Simulation summary

Compound & Space group & Case & Functional & Remark & Highest optical phonon frequency at Γ [cm⁻¹] \\
\hline
tetragonal Li$_{2}$CsTeBr & I4mm & - & PBEsol & without LO-TO splitting & 366 \\
Al3W2V & P4/mmm & on the lattice of Ta3W2V & PBEsol & without LO-TO splitting & 275 \\
BaPt2Zn2 & I4/mmm & at 2 GPa & HSE06 & without LO-TO splitting & 172 \\
trigonal PtSrSeO$_{6}$ & P312 & - & BEEF-vdW & without LO-TO splitting & 661 \\